Simulation summary

Calculations on one impact of a neutral 25 eV Ar atom on one-layer-thick 2D WS2 (incident along the surface normal, impact point 0.1 Å from the centre of the widest gap among the topmost atoms, path 1.73 Å from one top S and 1.87 Å from another top S, substrate at 0 K) with r2SCAN molecular dynamics (remark: not checked against measurements; one trajectory, not a mean) yield a final kinetic energy of the scattered Ar atom of 11.64 eV, a kinetic energy of reflected argon normalised to its impact energy (E/E0) of 46.5 %, an angle of reflection θr of Ar relative to the normal of 2 ° and an Ar scattering angle on reflection (0 = undeflected) of 178 °.
Calculations on one impact of a neutral 25 eV Ar atom on H-passivated Si(111) (one H per top Si) after 5.2 per nm² of H-to-Br exchange (incident at 0° to the surface normal, trajectory 0.73 Å from Br (height 2.2 Å above the top) and 0.72 Å from a top-level Si, 0 K slab) with r2SCAN molecular dynamics (remark: not checked against measurements; one trajectory, not a mean) yield a final kinetic energy of the scattered Ar atom of 6.35 eV, a kinetic energy of reflected argon normalised to its impact energy (E/E0) of 25.4 %, an angle of reflection θr of Ar relative to the normal of 31 ° and an Ar scattering angle on reflection (0 = undeflected) of 149 °.
Calculations on one impact of a neutral 50 eV Ar atom on Mo(110), with half a layer of O in threefold hollows (2×1) (incident along the normal, aimed at a point 0.1 Å from the highest Mo atom, on a line that passes 1.77 Å from O 1.1 Å above the top and 1.78 Å from O 1.1 Å above the top, slab at 0 K) with r2SCAN molecular dynamics (remark: not checked against measurements; one trajectory, not a mean) yield a final kinetic energy of the scattered Ar atom of 14.31 eV, a kinetic energy of reflected argon normalised to its impact energy (E/E0) of 28.6 %, an angle of reflection θr of Ar relative to the normal of 39 ° and an Ar scattering angle on reflection (0 = undeflected) of 141 °.
With r2SCAN molecular dynamics, we obtain for one impact of a neutral 50 eV Ar atom on bare Cu(111) (incident at 30° from the normal, on a line that passes 0.53 Å from Cu at the top and 1.92 Å from Cu at the top, slab at 0 K) (remark: one trajectory, not a mean) a final kinetic energy of the scattered Ar atom of 8.15 eV, a kinetic energy of reflected argon normalised to its impact energy (E/E0) of 16.3 %, an angle of reflection θr of Ar relative to the normal of 31 ° and an Ar scattering angle on reflection (0 = undeflected) of 130 °.
Calculations on one impact of a neutral 50 eV Ar atom on reconstructed F-terminated a-SiO2 surface (perpendicular incidence, target point 0.1 Å from the highest Si, line 0.89 Å from F lying 0.8 Å above the top and 0.10 Å from Si lying 0.4 Å below the top, substrate at 0 K) with r2SCAN molecular dynamics (remark: not checked against measurements; one trajectory, not a mean; a learned potential made the glass) yield a final kinetic energy of the scattered Ar atom of 5.66 eV, a kinetic energy of reflected argon normalised to its impact energy (E/E0) of 11.3 %, an angle of reflection θr of Ar relative to the normal of 69 ° and an Ar scattering angle on reflection (0 = undeflected) of 111 °.
Calculations on one impact of a neutral 25 eV Ar atom on aminated monoclinic HfO2(001), with 3.8 bridging NH2 and 3.8 bridging OH per nm², after adding 3.8 HF per nm² (normal-incidence trajectory, lateral offset 0.12 Å from F (0.3 Å above top) and 1.94 Å from Hf (0.8 Å below top), T = 0 K) with r2SCAN molecular dynamics (remark: not checked against measurements; the total energy wasn't well conserved; one trajectory, not a mean) yield a final kinetic energy of the scattered Ar atom of 1.53 eV and a kinetic energy of reflected argon normalised to its impact energy (E/E0) of 6.1 %.